Simulation summary

Te on O's site in alpha-quartz SiO2 [P3221] (net spin 2 μB at charge +2 and 1 μB at charge +1, in a metastable form at charge +1) was studied in r²SCAN (remark: one vibration describes it poorly; from an extrapolated curve; such values missed their lab check), where its Huang Rhys factor (charge +2, from the geometry of charge +1) equals 38. N on O's site next to a vacancy of O in InGaZnO4 [P2/m] (with its cations ordered, on the O site with 2 Ga + 2 Zn neighbours at a mean 2.03 Å and the O site with 3 In + 1 Zn neighbours at a mean 2.12 Å, net spin 0 μB at charge +3 and 1 μB at charge +2) was studied in r²SCAN (remark: one charge is never the lowest (negative U); a lower electronic state was found; the pair isn't bound at some charges; an unsure charge correction; one charge would lose its carrier to a band; one vibration describes it poorly; such values missed their lab check), where its Huang Rhys factor (charge +3, from the geometry of charge +2) equals 30, its effective phonon energy (charge +3, along the +3/+2 configuration coordinate) equals 26 meV and its effective phonon energy (charge +2, along the +3/+2 configuration coordinate) equals 36 meV. Within HSE, a carbon interstitial (C<sub>i</sub>) in β-Ga<sub>2</sub>O<sub>3</sub> [No. 12] (net spin 1 μB at charge +3 and 0 μB at charge +2, in a metastable form at charge +3) (remark: one charge is never the lowest (negative U); one vibration describes it poorly; such values missed their lab check) is found to have a Huang Rhys factor (charge +3, from the geometry of charge +2) of 45, an effective phonon energy (charge +3, along the +3/+2 configuration coordinate) of 32 meV, a Huang Rhys factor (charge +2, from the geometry of charge +3) of 49 and an effective phonon energy (charge +2, along the +3/+2 configuration coordinate) of 45 meV. An aluminum vacancy (V<sub>Al</sub>) in α-Al<sub>2</sub>O<sub>3</sub> (net spin 2 μB at charge +1 and 3 μB at charge 0, in a metastable form at charge 0) was studied in HISS (remark: a lower electronic state was found; one vibration describes it poorly; such values missed their lab check), where its Huang Rhys factor (charge +1, from the geometry of charge 0) equals 14, its effective phonon energy (charge +1, along the +1/0 configuration coordinate) equals 120 meV, its Huang Rhys factor (charge 0, from the geometry of charge +1) equals 120, its effective phonon energy (charge 0, along the +1/0 configuration coordinate) equals 47 meV and its emission width at 0 K (electron capture at charge +1) equals 1.33 eV. Within HISS, a carbon interstitial (C<sub>i</sub>) in beta-N<sub>4</sub>Si<sub>3</sub> (net spin 1 μB at charge +1 and 2 μB at charge 0, in a metastable form at charge 0) (remark: one vibration describes it poorly; from an extrapolated curve; such values missed their lab check) is found to have a Huang Rhys factor (charge 0, from the geometry of charge +1) of 70. A vacancy of O next to interstitial H in wurtzite ZnO [P63mc] (net spin 0 μB at charge +3 and 1 μB at charge +2, in a metastable form at charge +3) was studied in HISS (remark: one charge is never the lowest (negative U); the pair isn't bound at some charges; one vibration describes it poorly; from an extrapolated curve; such values missed their lab check), where its Huang Rhys factor (charge +2, from the geometry of charge +3) equals 61. Within HSE, carbon substituting for oxygen neighboring a hydrogen interstitial (C<sub>O</sub>–H<sub>i</sub>) in monoclinic HfO<sub>2</sub> [No. 14] (on the O site with 3 Hf neighbours at a mean 2.08 Å, net spin 0 μB at charge +3 and 1 μB at charge +2, in a metastable form at charge +3) (remark: it has rearranged away from the named sites; one charge is never the lowest (negative U); one vibration describes it poorly; such values missed their lab check) is found to have a Huang Rhys factor (charge +3, from the geometry of charge +2) of 33, an effective phonon energy (charge +3, along the +3/+2 configuration coordinate) of 63 meV and an effective phonon energy (charge +2, along the +3/+2 configuration coordinate) of 39 meV. Interstitial Ge in diamond cubic Si [Fd-3m] (net spin 1 μB at charge +1 and 0 μB at charge 0, in a metastable form at charge +1) was studied in DD-r2SCAN (remark: one charge is never the lowest (negative U); one vibration describes it poorly; such values missed their lab check), where its Huang Rhys factor (charge +1, from the geometry of charge 0) equals 25, its effective phonon energy (charge +1, along the +1/0 configuration coordinate) equals 11 meV, its Huang Rhys factor (charge 0, from the geometry of charge +1) equals 23, its effective phonon energy (charge 0, along the +1/0 configuration coordinate) equals 14 meV and its emission width at 0 K (electron capture at charge +1) equals 0.12 eV. Within HISS, antimony substituting for silicon neighboring a germanium vacancy (Sb<sub>Si</sub>–V<sub>Ge</sub>) in zincblende GeSi [No. 216] (an ordered alloy, net spin 1 μB at charge 0 and 0 μB at charge -1) (remark: the same atoms are lower as another defect; may be a broken-symmetry spin state; it has rearranged away from the named sites; a lower electronic state was found; one vibration describes it poorly; such values missed their lab check) is found to have a Huang Rhys factor (charge 0, from the geometry of charge -1) of 61, an effective phonon energy (charge 0, along the 0/-1 configuration coordinate) of 11 meV, a Huang Rhys factor (charge -1, from the geometry of charge 0) of 14, an effective phonon energy (charge -1, along the 0/-1 configuration coordinate) of 14 meV and an emission width at 0 K (hole capture at charge -1) of 0.08 eV. Within HISS, rhodium substituting for zirconium (Rh<sub>Zr</sub>) in monoclinic O<sub>2</sub>Zr [No. 14] (net spin 1 μB at charge -4 and 0 μB at charge -5, in a metastable form at charge -4) (remark: one charge is never the lowest (negative U); it has rearranged away from the named sites; a lower electronic state was found; one vibration describes it poorly; such values missed their lab check) is found to have a Huang Rhys factor (charge -4, from the geometry of charge -5) of 58, an effective phonon energy (charge -4, along the -4/-5 configuration coordinate) of 16 meV, a Huang Rhys factor (charge -5, from the geometry of charge -4) of 86 and an effective phonon energy (charge -5, along the -4/-5 configuration coordinate) of 20 meV. A zirconium vacancy (V<sub>Zr</sub>) in hafnium zirconium oxide (HfZrO<sub>4</sub>) [No. 7] (net spin 0 μB at charge -2 and 1 μB at charge -3, in a metastable form at charge -3) was studied in DD-r2SCAN (remark: a lower electronic state was found; one charge is never the lowest (negative U); one vibration describes it poorly; from an extrapolated curve; such values missed their lab check), where its Huang Rhys factor (charge -3, from the geometry of charge -2) equals 96. The oxygen self-interstitial (O<sub>i</sub>) in bixbyite In<sub>2</sub>O<sub>3</sub> [No. 206] (net spin 0 μB at charge +2 and 1 μB at charge +1, in a metastable form at charge +2) was studied in HISS (remark: a lower electronic state was found; one vibration describes it poorly; from an extrapolated curve; such values missed their lab check), where its Huang Rhys factor (charge +1, from the geometry of charge +2) equals 120.